First-principles data

rev-vdW-DF2 gives NH2NH adsorbed on Mo(110) precovered with 1.1 PhMe per nm² (1.75 nm² cell) (remark: this method missed its lab check on clean surfaces; the clean surface's cell may differ in width) an adsorption energy relative to that on the clean surface (positive = destabilized) of 0.13 eV.